DFT-r2SCAN gives HfTh2C2Se2 [I4/mmm, No. 139] a total magnetic moment per atom of 0.00 Bohr magnetons per atom.